DFT results

vacancy-compensated Eu-doped Hf0.5Zr0.5O2 (monoclinic, P21/c) with 18.8% Eu on cation sites and 4.69% vacancies on O sites (zero stress, one Hf13Zr13Eu6O61 special quasirandom structure (SQS)) was studied in DFT (LDA) (remark: not checked against measurements), where its mean optical permittivity equals 4.95. Within r2SCAN+rVV10//rev-vdW-DF2, the reaction Ru(CH3C(O)CC(CH3)O)(acac)2* → Ru(acac)2* + CH3C(O)CC(CH3)O* on Al-terminated RuAl(100) (acac: acetylacetonate) (remark: this method puts whole depositions too far uphill; close to its periodic image, so may depend on the cell's size) is found to have a reaction energy (each species adsorbed separately) of -1.71 eV. A C atom (bonded to 3 H and S) of intact adsorbed MeSO3H on amorphous Al2O3 surface at a coverage of 7.2 OH per nm² (areal coverage of 0.90 per square nanometer) was studied in PBEsol ΔSCF on r2SCAN+rVV10 geometries (remark: its lab check passed, but had no case like this; one small patch, and a learned potential made the glass; the surface is metastable, as it has a lower form; at best metastable, as a reacted form is lower), where its core-level C 1s binding energy (from the vacuum level of the adsorbate-free surface, calibrated to one measured line) equals 291.04 eV. Within harmonic transition-state theory on optB88-vdW//rev-vdW-DF2, the reaction CH3N(C)CH2CNCH2* → CH3N(C)CH2CNCH* + H* on Co(0001) (remark: the same calculation in rev-vdW-DF2 missed its lab check on barriers) is found to have a log10 of the forward rate constant in s⁻¹ (200 °C) of 7.8, a log10 of the forward rate constant in s⁻¹ (300 °C) of 8.8, a log10 of the forward rate constant in s⁻¹ (400 °C) of 9.5 and a log10 of the backward rate constant in s⁻¹ (300 °C, per site at unit coverages) of 8.1.